Formula, Space group, System, Theory, Mean hole mass by G0W0 [mₑ]
AgBeAlTe3, Cc, "start: r²SCAN, carriers: holes", "G0W0@r²SCAN, with spin-orbit coupling where it matters, averaged at 300 K, over all directions", 0.66